Calculated properties

Crystal  System  Theory  Remark  Result
MoOCl4/N(CH3)2-covered tetragonal MoSi2(112) (Si-terminated, 3.2 N(CH3)2/nm²)  lateral cell area: 1.24 nm²  r²SCAN+rVV10//rev-vdW-DF2  the same calculation in rev-vdW-DF2 missed its lab check on clean surfaces  adsorption energy, with more negative values meaning stronger binding -3.17 eV
CH3CH2I adsorbed on PF3-precovered Mo(110) with 3.6 PF3 per nm²  lateral cell area: 1.12 nm²  r²SCAN+rVV10//rev-vdW-DF2  the same calculation in rev-vdW-DF2 missed its lab check on clean surfaces  adsorption energy, with more negative values meaning stronger binding -1.81 eV; change in adsorbate binding energy from the clean surface (positive = weakened, negative = strengthened) -0.25 eV
Si3H8 adsorbate on Si-terminated NiSi2(111) bearing 8.7 Cl atoms nm⁻²  lateral cell area: 1.15 nm²  rev-vdW-DF2  this method missed its lab check on clean surfaces; the surface itself rearranges  adsorption energy, with more negative values meaning stronger binding -0.37 eV; change in adsorbate binding energy from the clean surface (positive = weakened, negative = strengthened) 0.16 eV
SiH2(NHtBu)2 adsorbed on bare In0.5Ga0.5As(110)  coverage 0.51 per nm², intact  r²SCAN+rVV10  this method missed its lab check; the alloy is an ordered stand-in  Ead (negative values indicate attraction to the surface) -1.21 eV
SiH3Cl adsorbed on Ru/Si-terminated CsCl-type RuSi(110) precovered with 3.1 PF3 per nm²  lateral cell area: 0.97 nm²  RPBE//rev-vdW-DF2  the same calculation in rev-vdW-DF2 missed its lab check on clean surfaces; it may split as it lands  adsorption energy, with more negative values meaning stronger binding -0.30 eV
OH adsorbed on hydroxylated wurtzite ZnO(0001), with 5.6 bridging OH per nm²  intact molecule, surface coverage 0.92 nm^-2  RPBE-D3//r²SCAN+rVV10  not checked against measurements; a self-trapped state could be lower; the gap nearly closes, so it's sensitive to the cell and method; the slab has an unscreened polarization field; a bond of the surface opens  Ead (negative values indicate attraction to the surface) -1.77 eV
SiH3Cl(ads) on TaSi2(10-12) (Si-term., 7.9 CH3/nm² preadsorbed)  lateral cell area: 1.53 nm²  rev-vdW-DF2  this method missed its lab check on clean surfaces; the surface itself rearranges; an adsorbed state may be short-lived; it may split as it lands; the layer has a lower arrangement that the search missed  adsorption energy, with more negative values meaning stronger binding -0.39 eV; change in adsorbate binding energy from the clean surface (positive = weakened, negative = strengthened) 0.57 eV
Hf(NMe2)4 adsorbed on bare tetragonal SrTiO3(001), TiO2-ended  coverage 0.83 per nm², intact  HSE06-D3//r²SCAN+rVV10  not checked against measurements; partly dissociated, with a bond stretched by over 18%; the real surface's reconstruction is left out; at best metastable, as a reacted form is lower in r2SCAN+rVV10; a bond of the surface opens  Ead (negative values indicate attraction to the surface) -4.85 eV
CH4 on an isolated monolayer of MoSe2  intact molecule, surface coverage 0.66 nm^-2  HSE06-D3//r²SCAN+rVV10  not checked against measurements  Ead (negative values indicate attraction to the surface) -0.18 eV
Al/Ru-terminated RuAl(110) with adsorbed cyclo-CH2CH2CH2CH2CH2  -  RPBE//rev-vdW-DF2  the same calculation in rev-vdW-DF2 missed its lab check  adsorption energy, with more negative values meaning stronger binding 0.17 eV; formation energy relative to CH4(g) and H2(g) 4.28 eV
CO on unpassivated NiO(100)  intact molecule, surface coverage 0.73 nm^-2  r²SCAN+rVV10  not checked against measurements; no Hubbard U  Ead (negative values indicate attraction to the surface) -0.87 eV
SiH2Cl2/CO-covered tetragonal WSi2(112) (Si-terminated, 9.6 CO/nm²)  lateral cell area: 1.24 nm²  rev-vdW-DF2  this method missed its lab check on clean surfaces; the surface itself rearranges; the layer rearranges into a lower form than its reference; the layer has a lower arrangement that the search missed; the search may have missed a lower arrangement of the layer; may include a further rebuilding of the surface; the layer is metastable  adsorption energy, with more negative values meaning stronger binding -0.32 eV; change in adsorbate binding energy from the clean surface (positive = weakened, negative = strengthened) 0.07 eV